fluorinated rutile SnO2(110) surface with F coverage of 9.3 nm⁻², ligand transfer F* + TiCl4 → Cl* + TiFCl3, which hands Cl to a top Sn atom (originally bonded to 5 O and 1 F), surface unit cell of 1.29 nm² by r2SCAN+rVV10 (remark: sensitive to the slab's thickness) -> chlorine-tin distance in the transition-state geometry, for the bond that forms 2.85 Å, titanium-fluorine distance in the transition-state geometry, for the bond that forms 2.04 Å, titanium-chlorine distance in the transition-state geometry, for the bond that breaks 2.35 Å, fluorine-tin distance in the transition-state geometry, for the bond that breaks 2.06 Å, lower-bound estimate of the imaginary harmonic frequency at the transition state 39 1/cm